Computed values

Crystal, Case, Method, Remark, Result
amorphous In2O3 (a-In2O3), "O atom (bonded to 4 In; 3.78 Å from the defect) at interstitial H (charge -1; as a hydroxyl; nearest metals In at 2.5 Å, In at 2.6 Å, In at 2.7 Å, In at 2.9 Å and In at 3.0 Å)", r2SCAN, "not checked against measurements; a learned potential made the glass; it may ionize in a larger cell; metals trap two of the electrons, and in HSE06 such forms are almost never as stable as charge +1; without the cell's charged background, about 0.2 eV higher per unit of positive charge; with the core hole its sign may differ", "O 1s binding energy shift without final-state effects, relative to the O average in the defect-free film 0.41 eV; initial-state O 1s core-level binding energy shift relative to the same atom in the defect-free structure 0.06 eV"
amorphous InGaZnO_x (In/Ga/Zn molar ratio 1/3/6), "O atom (bonded to 1 In, 1 Ga and 2 Zn; 3.33 Å from the defect) at an O vacancy (charge 0; the missing O was bonded to 1 Ga and 3 Zn; nearest metals Ga at 1.4 Å, Zn at 1.7 Å, Zn at 1.8 Å, Zn at 2.5 Å and Zn at 3.5 Å)", r2SCAN, not checked against measurements; a learned potential made the glass; with the core hole its sign may differ, "O 1s binding energy shift without final-state effects, relative to the O average in the defect-free film -0.02 eV; initial-state O 1s core-level binding energy shift relative to the same atom in the defect-free structure -0.11 eV"
non-crystalline Ga-Zn oxide of metal composition Ga:Zn = 5:1, "O atom (bonded to 3 Ga; 3.70 Å from the defect) at interstitial H (charge +1; as a hydroxyl; nearest metals Ga at 2.4 Å, Ga at 2.4 Å, Ga at 2.6 Å, Zn at 2.7 Å and Zn at 3.1 Å)", r2SCAN, "not checked against measurements; a learned potential made the glass; without the cell's charged background, about 0.2 eV higher per unit of positive charge; with the core hole its sign may differ", "O 1s binding energy shift without final-state effects, relative to the O average in the defect-free film -0.33 eV; initial-state O 1s core-level binding energy shift relative to the same atom in the defect-free structure 0.02 eV"
amorphous InGaZnO_x (In/Ga/Zn molar ratio 4/1/1), "O atom (bonded to 3 In; 3.16 Å from the defect) at an O vacancy (charge 0; the missing O was bonded to 4 In; nearest metals In at 1.9 Å, In at 2.2 Å, In at 2.3 Å, In at 2.7 Å and In at 3.9 Å)", r2SCAN, not checked against measurements; a learned potential made the glass; with the core hole its sign may differ, "O 1s binding energy shift without final-state effects, relative to the O average in the defect-free film -0.45 eV; initial-state O 1s core-level binding energy shift relative to the same atom in the defect-free structure 0.10 eV"
amorphous Ga2O3 (a-Ga2O3), "O atom (bonded to 3 Ga; 3.22 Å from the defect) at an O vacancy (charge +2; the missing O was bonded to 3 Ga; nearest metals Ga at 2.0 Å, Ga at 2.2 Å, Ga at 2.6 Å, Ga at 3.1 Å and Ga at 3.4 Å)", r2SCAN, "not checked against measurements; a learned potential made the glass; without the cell's charged background, about 0.2 eV higher per unit of positive charge; with the core hole its sign may differ", "O 1s binding energy shift without final-state effects, relative to the O average in the defect-free film 0.53 eV; initial-state O 1s core-level binding energy shift relative to the same atom in the defect-free structure 0.31 eV"
non-crystalline In-Zn oxide of metal composition In:Zn = 5:1, "O atom (neighbours In at 2.14 Å (which has 6 O), In at 2.17 Å (5 O), In at 2.20 Å (6 O), In at 2.46 Å (6 O); 3.7 Å from the defect) at an O vacancy holding one H (charge -1; as H on metal; the missing O was bonded to 3 In; nearest metals In at 1.7 Å, In at 2.0 Å, In at 2.3 Å, In at 2.9 Å and Zn at 3.4 Å)", r2SCAN, "not checked against measurements; a learned potential made the glass; the structure isn't a minimum in HSE06; it may ionize in a larger cell; metals trap two of the electrons, and in HSE06 such forms are almost never as stable as charge +1; without the cell's charged background, about 0.2 eV higher per unit of positive charge; with the core hole its sign may differ", "O 1s binding energy shift without final-state effects, relative to the O average in the defect-free film -0.31 eV; initial-state O 1s core-level binding energy shift relative to the same atom in the defect-free structure -0.58 eV"
amorphous InGaZnO_x (In/Ga/Zn molar ratio 2/3/1), "O atom (bonded to 2 Ga and 1 Zn; to 3 Ga without the defect; 2.34 Å from the defect) at an O vacancy (charge +2; the missing O was bonded to 2 In, 1 Ga and 1 Zn; nearest metals In at 2.0 Å, Zn at 2.0 Å, In at 2.4 Å, Ga at 2.6 Å and Ga at 3.6 Å)", r2SCAN, "not checked against measurements; a learned potential made the glass; without the cell's charged background, about 0.2 eV higher per unit of positive charge; with the core hole its sign may differ", "O 1s binding energy shift without final-state effects, relative to the O average in the defect-free film 0.43 eV; initial-state O 1s core-level binding energy shift relative to the same atom in the defect-free structure 0.23 eV"
non-crystalline In-Ga oxide of metal composition In:Ga = 1:5, "O atom (bonded to 3 Ga; to 2 Ga without the defect; 3.90 Å from the defect) at interstitial H (charge -1; as a hydroxyl; nearest metals Ga at 2.2 Å, Ga at 2.3 Å, In at 2.7 Å, Ga at 3.3 Å and Ga at 3.6 Å)", r2SCAN, "not checked against measurements; a learned potential made the glass; the structure isn't a minimum in HSE06; it may ionize in a larger cell; metals trap two of the electrons, and in HSE06 such forms are almost never as stable as charge +1; without the cell's charged background, about 0.2 eV higher per unit of positive charge; with the core hole its sign may differ", "O 1s binding energy shift without final-state effects, relative to the O average in the defect-free film -0.47 eV; initial-state O 1s core-level binding energy shift relative to the same atom in the defect-free structure 0.53 eV"
non-crystalline In-Zn oxide of metal composition In:Zn = 1:2, "O atom (bonded to 1 In and 2 Zn; to 1 In and 3 Zn without the defect; 2.19 Å from the defect) at an O vacancy (charge 0; the missing O was bonded to 1 In and 3 Zn; nearest metals Zn at 1.7 Å, Zn at 1.8 Å, In at 2.2 Å, Zn at 2.7 Å and In at 3.0 Å)", r2SCAN, not checked against measurements; a learned potential made the glass; it may ionize in a larger cell; includes a lasting rearrangement of the glass; with the core hole its sign may differ, "O 1s binding energy shift without final-state effects, relative to the O average in the defect-free film -0.15 eV; initial-state O 1s core-level binding energy shift relative to the same atom in the defect-free structure -0.02 eV"
amorphous InGaZnO_x (In/Ga/Zn molar ratio 1/2/1), "O atom (bonded to 1 In and 2 Ga; 3.83 Å from the defect) at an O vacancy (charge +2; the missing O was bonded to 2 Ga and 1 Zn; nearest metals Ga at 1.9 Å, Zn at 2.3 Å, Ga at 2.6 Å, Zn at 3.2 Å and Zn at 3.2 Å)", r2SCAN, "not checked against measurements; a learned potential made the glass; without the cell's charged background, about 0.2 eV higher per unit of positive charge; with the core hole its sign may differ", "O 1s binding energy shift without final-state effects, relative to the O average in the defect-free film 0.17 eV; initial-state O 1s core-level binding energy shift relative to the same atom in the defect-free structure -0.28 eV"
non-crystalline In-Ga oxide of metal composition In:Ga = 3:1, "O atom (neighbours In at 2.14 Å (which has 5 O), In at 2.21 Å (5 O), In at 2.27 Å (5 O), In at 2.31 Å (6 O)), pristine, quenched model 6", r2SCAN, not checked against measurements; a learned potential made the glass, "O 1s binding energy shift without final-state effects, relative to the O average in the defect-free film 0.07 eV"
non-crystalline Ga-Zn oxide of metal composition Ga:Zn = 2:1, "O atom (bonded to 2 Ga and 1 Zn; 3.53 Å from the defect) at interstitial H (charge -1; as a hydroxyl; nearest metals Ga at 2.4 Å, Zn at 2.6 Å, Zn at 2.7 Å, Zn at 3.1 Å and Ga at 3.2 Å)", r2SCAN, "not checked against measurements; a learned potential made the glass; metals trap two of the electrons; without the cell's charged background, about 0.2 eV higher per unit of positive charge; with the core hole its sign may differ", "O 1s binding energy shift without final-state effects, relative to the O average in the defect-free film 0.18 eV; initial-state O 1s core-level binding energy shift relative to the same atom in the defect-free structure -0.08 eV"
amorphous InGaZnO4 of low density (5.53 g/cm³), "O atom (bonded to 1 In and 3 Zn; 3.54 Å from the defect) at interstitial H (charge +1; as a hydroxyl; nearest metals Ga at 2.3 Å, Zn at 2.3 Å, Zn at 2.7 Å, Ga at 2.8 Å and In at 3.0 Å)", r2SCAN, "not checked against measurements; a learned potential made the glass; without the cell's charged background, about 0.2 eV higher per unit of positive charge; with the core hole its sign may differ", "O 1s binding energy shift without final-state effects, relative to the O average in the defect-free film 0.52 eV; initial-state O 1s core-level binding energy shift relative to the same atom in the defect-free structure 0.40 eV"
amorphous In-Zn oxide (In:Zn = 2:1), "O atom (bonded to 3 In and 1 Zn; 3.46 Å from the defect) at an O vacancy holding two H (charge +2; as one H on metal and a hydroxyl; the missing O was bonded to 4 In; nearest metals In at 2.1 Å, In at 2.3 Å, In at 2.3 Å, In at 2.7 Å and Zn at 3.7 Å)", r2SCAN, "not checked against measurements; a learned potential made the glass; without the cell's charged background, about 0.2 eV higher per unit of positive charge; with the core hole its sign may differ", "O 1s binding energy shift without final-state effects, relative to the O average in the defect-free film -0.18 eV; initial-state O 1s core-level binding energy shift relative to the same atom in the defect-free structure -0.01 eV"
amorphous In-Zn oxide (In:Zn = 1:1), "O atom (bonded to 2 In and 2 Zn; 3.26 Å from the defect) at an O vacancy (charge +2; the missing O was bonded to 2 In and 2 Zn; nearest metals Zn at 2.1 Å, Zn at 2.2 Å, In at 2.3 Å, In at 2.8 Å and In at 3.3 Å)", r2SCAN, "not checked against measurements; a learned potential made the glass; without the cell's charged background, about 0.2 eV higher per unit of positive charge; with the core hole its sign may differ", "O 1s binding energy shift without final-state effects, relative to the O average in the defect-free film 0.04 eV; initial-state O 1s core-level binding energy shift relative to the same atom in the defect-free structure 0.25 eV"
non-crystalline In-Ga oxide of metal composition In:Ga = 1:1, "O atom (bonded to 2 In and 1 Ga; 3.08 Å from the defect) at interstitial H (charge -1; as a hydroxyl; nearest metals Ga at 2.3 Å, Ga at 2.5 Å, In at 2.5 Å, In at 3.2 Å and In at 3.2 Å)", r2SCAN, "not checked against measurements; a learned potential made the glass; metals trap two of the electrons, and in HSE06 such forms are almost never as stable as charge +1; includes a lasting rearrangement of the glass; without the cell's charged background, about 0.2 eV higher per unit of positive charge; with the core hole its sign may differ", "O 1s binding energy shift without final-state effects, relative to the O average in the defect-free film -0.16 eV; initial-state O 1s core-level binding energy shift relative to the same atom in the defect-free structure -0.17 eV"
amorphous InGaZnO_x (In/Ga/Zn molar ratio 1/3/2), "O atom (bonded to 1 Ga and 2 Zn; 1.63 Å from the defect) at interstitial H (charge +1; as a hydroxyl; nearest metals Ga at 2.3 Å, Zn at 2.4 Å, Zn at 2.5 Å, Zn at 2.7 Å and Ga at 2.9 Å)", r2SCAN, "not checked against measurements; a learned potential made the glass; includes a lasting rearrangement of the glass; without the cell's charged background, about 0.2 eV higher per unit of positive charge; with the core hole its sign may differ", "O 1s binding energy shift without final-state effects, relative to the O average in the defect-free film 0.29 eV; initial-state O 1s core-level binding energy shift relative to the same atom in the defect-free structure -0.01 eV"
amorphous InGaZnO_x (In/Ga/Zn molar ratio 5/1/6), "O atom (bonded to 1 In and 3 Zn; 3.48 Å from the defect) at an O vacancy (charge +2; the missing O was bonded to 1 In, 1 Ga and 2 Zn; nearest metals Zn at 1.9 Å, Zn at 2.2 Å, Ga at 2.4 Å, In at 2.6 Å and Zn at 3.1 Å)", r2SCAN, "not checked against measurements; a learned potential made the glass; without the cell's charged background, about 0.2 eV higher per unit of positive charge; with the core hole its sign may differ", "O 1s binding energy shift without final-state effects, relative to the O average in the defect-free film -0.01 eV; initial-state O 1s core-level binding energy shift relative to the same atom in the defect-free structure -0.13 eV"
amorphous InGaZnO_x (In/Ga/Zn molar ratio 1/4/1), "O atom (bonded to 3 Ga; 3.06 Å from the defect) at an O vacancy holding one H (charge -1; as H on metal; the missing O was bonded to 3 Ga; nearest metals Ga at 1.7 Å, Ga at 1.7 Å, Ga at 1.7 Å, Ga at 3.5 Å and Ga at 3.7 Å)", r2SCAN, "not checked against measurements; a learned potential made the glass; metals trap two of the electrons, and in HSE06 such forms are almost never as stable as charge +1; without the cell's charged background, about 0.2 eV higher per unit of positive charge; with the core hole its sign may differ", "O 1s binding energy shift without final-state effects, relative to the O average in the defect-free film -0.02 eV; initial-state O 1s core-level binding energy shift relative to the same atom in the defect-free structure -0.11 eV"
amorphous In-Ga-Zn oxide (In:Ga:Zn = 5:1:3), "O atom (neighbours Zn at 1.97 Å (which has 4 O), Zn at 2.10 Å (5 O), In at 2.10 Å (6 O), In at 2.15 Å (5 O)), defect-free, quenched sample 6", r2SCAN, not checked against measurements; a learned potential made the glass, "O 1s binding energy shift without final-state effects, relative to the O average in the defect-free film -0.02 eV"
amorphous InGaZnO_x (In/Ga/Zn molar ratio 10/1/1), "O atom (bonded to 3 In; 3.73 Å from the defect) at an O vacancy (charge +2; the missing O was bonded to 4 In; nearest metals In at 2.1 Å, In at 2.4 Å, In at 2.4 Å, In at 2.7 Å and In at 3.6 Å)", r2SCAN, "not checked against measurements; a learned potential made the glass; without the cell's charged background, about 0.2 eV higher per unit of positive charge; with the core hole its sign may differ", "O 1s binding energy shift without final-state effects, relative to the O average in the defect-free film -0.20 eV; initial-state O 1s core-level binding energy shift relative to the same atom in the defect-free structure 0.01 eV"
amorphous Ga-Zn oxide (Ga:Zn = 1:2), "O atom (neighbours Zn at 1.94 Å (which has 5 O), Ga at 1.96 Å (3 O), Zn at 2.02 Å (4 O), Zn at 2.13 Å (4 O); 2.02 Å from the defect) at an O vacancy holding one H (charge -1; as H on metal; the missing O was bonded to 1 Ga and 2 Zn; nearest metals Zn at 1.3 Å, Zn at 2.0 Å, Ga at 2.7 Å, Ga at 3.2 Å and Ga at 3.4 Å)", r2SCAN, "not checked against measurements; a learned potential made the glass; metals trap two of the electrons, and in HSE06 such forms are almost never as stable as charge +1; without the cell's charged background, about 0.2 eV higher per unit of positive charge; with the core hole its sign may differ", "O 1s binding energy shift without final-state effects, relative to the O average in the defect-free film -0.23 eV; initial-state O 1s core-level binding energy shift relative to the same atom in the defect-free structure -0.63 eV"
amorphous InGaZnO_x (In/Ga/Zn molar ratio 3/1/2), "O atom (bonded to 3 In and 1 Zn; 2.99 Å from the defect) at an O vacancy holding one H (charge -1; as H on metal; the missing O was bonded to 3 In; nearest metals In at 1.9 Å, In at 2.2 Å, In at 2.2 Å, Zn at 3.5 Å and Zn at 3.5 Å)", r2SCAN, "not checked against measurements; a learned potential made the glass; it may ionize in a larger cell; metals trap two of the electrons, and in HSE06 such forms are almost never as stable as charge +1; includes a lasting rearrangement of the glass; without the cell's charged background, about 0.2 eV higher per unit of positive charge; with the core hole its sign may differ", "O 1s binding energy shift without final-state effects, relative to the O average in the defect-free film 0.18 eV; initial-state O 1s core-level binding energy shift relative to the same atom in the defect-free structure 0.13 eV"
amorphous Ga-Zn oxide (Ga:Zn = 1:1), "O atom (bonded to 1 Ga and 2 Zn; to 1 Ga and 3 Zn without the defect; 3.38 Å from the defect) at an O vacancy holding two H (charge +2; as one H on metal and a hydroxyl; the missing O was bonded to 2 Ga and 1 Zn; nearest metals Ga at 1.7 Å, Ga at 1.9 Å, Zn at 2.3 Å, Zn at 2.7 Å and Ga at 3.4 Å)", r2SCAN, "not checked against measurements; a learned potential made the glass; without the cell's charged background, about 0.2 eV higher per unit of positive charge; with the core hole its sign may differ", "O 1s binding energy shift without final-state effects, relative to the O average in the defect-free film -0.15 eV; initial-state O 1s core-level binding energy shift relative to the same atom in the defect-free structure -0.24 eV"
non-crystalline In-Ga oxide of metal composition In:Ga = 2:1, "O atom (bonded to 3 In and 1 Ga; 2.75 Å from the defect) at an O vacancy (charge +2; the missing O was bonded to 2 In and 1 Ga; nearest metals Ga at 2.0 Å, In at 2.3 Å, In at 2.5 Å, Ga at 2.7 Å and In at 3.0 Å)", r2SCAN, "not checked against measurements; a learned potential made the glass; without the cell's charged background, about 0.2 eV higher per unit of positive charge; with the core hole its sign may differ", "O 1s binding energy shift without final-state effects, relative to the O average in the defect-free film 0.46 eV; initial-state O 1s core-level binding energy shift relative to the same atom in the defect-free structure 0.28 eV"
amorphous InGaZnO_x (In/Ga/Zn molar ratio 1/1/2), "O atom (bonded to 1 In and 2 Ga; 3.48 Å from the defect) at an O vacancy (charge 0; the missing O was bonded to 2 Ga and 1 Zn; nearest metals Zn at 1.5 Å, Ga at 1.8 Å, Ga at 2.1 Å, Zn at 3.1 Å and Zn at 3.3 Å)", r2SCAN, not checked against measurements; a learned potential made the glass; includes a lasting rearrangement of the glass; with the core hole its sign may differ, "O 1s binding energy shift without final-state effects, relative to the O average in the defect-free film 0.18 eV; initial-state O 1s core-level binding energy shift relative to the same atom in the defect-free structure -0.60 eV"
non-crystalline In-Ga oxide of metal composition In:Ga = 1:2, "O atom (bonded to 1 In and 2 Ga; 3.85 Å from the defect) at an O vacancy (charge 0; the missing O was bonded to 3 Ga; nearest metals Ga at 1.5 Å, In at 2.2 Å, Ga at 2.8 Å, Ga at 2.9 Å and Ga at 3.4 Å)", r2SCAN, not checked against measurements; a learned potential made the glass; with the core hole its sign may differ, "O 1s binding energy shift without final-state effects, relative to the O average in the defect-free film 0.10 eV; initial-state O 1s core-level binding energy shift relative to the same atom in the defect-free structure -0.50 eV"
amorphous InGaZnO_x (In/Ga/Zn molar ratio 2/1/3), "O atom (bonded to 3 In and 1 Zn; 2.92 Å from the defect) at an O vacancy holding one H (charge -1; as H on metal; the missing O was bonded to 3 In; nearest metals In at 2.1 Å, In at 2.6 Å, In at 2.6 Å, Ga at 2.6 Å and Ga at 3.1 Å)", r2SCAN, "not checked against measurements; a learned potential made the glass; the structure isn't a minimum in HSE06; it may ionize in a larger cell; metals trap two of the electrons, and in HSE06 such forms are almost never as stable as charge +1; without the cell's charged background, about 0.2 eV higher per unit of positive charge; with the core hole its sign may differ", "O 1s binding energy shift without final-state effects, relative to the O average in the defect-free film -0.04 eV; initial-state O 1s core-level binding energy shift relative to the same atom in the defect-free structure -0.08 eV"
amorphous In-Ga-Zn oxide (In:Ga:Zn = 2:1:2), "O atom (bonded to 1 Ga and 2 Zn; 3.02 Å from the defect) at an O vacancy (charge +2; the missing O was bonded to 2 In and 1 Ga; nearest metals Ga at 2.0 Å, In at 2.4 Å, In at 2.4 Å, Zn at 3.1 Å and Ga at 3.3 Å)", r2SCAN, "not checked against measurements; a learned potential made the glass; without the cell's charged background, about 0.2 eV higher per unit of positive charge; with the core hole its sign may differ", "O 1s binding energy shift without final-state effects, relative to the O average in the defect-free film 0.32 eV; initial-state O 1s core-level binding energy shift relative to the same atom in the defect-free structure 0.15 eV"
amorphous InGaZnO_x (In/Ga/Zn molar ratio 3/1/1), "O atom (bonded to 3 In and 1 Zn; 2.87 Å from the defect) at an O vacancy (charge +2; the missing O was bonded to 2 In, 1 Ga and 1 Zn; nearest metals Zn at 2.3 Å, In at 2.5 Å, In at 2.7 Å, Ga at 2.9 Å and In at 3.1 Å)", r2SCAN, "not checked against measurements; a learned potential made the glass; without the cell's charged background, about 0.2 eV higher per unit of positive charge; with the core hole its sign may differ", "O 1s binding energy shift without final-state effects, relative to the O average in the defect-free film 0.28 eV; initial-state O 1s core-level binding energy shift relative to the same atom in the defect-free structure 0.17 eV"
amorphous InGaZnO_x (In/Ga/Zn molar ratio 1/1/4), "O atom (bonded to 1 Ga and 2 Zn; 3.01 Å from the defect) at an O vacancy holding one H (charge +1; as H on metal; the missing O was bonded to 1 In and 2 Zn; nearest metals Zn at 1.7 Å, Zn at 1.7 Å, Zn at 2.8 Å, In at 3.0 Å and In at 3.3 Å)", r2SCAN, "not checked against measurements; a learned potential made the glass; includes a lasting rearrangement of the glass; without the cell's charged background, about 0.2 eV higher per unit of positive charge; with the core hole its sign may differ", "O 1s binding energy shift without final-state effects, relative to the O average in the defect-free film -0.29 eV; initial-state O 1s core-level binding energy shift relative to the same atom in the defect-free structure -0.01 eV"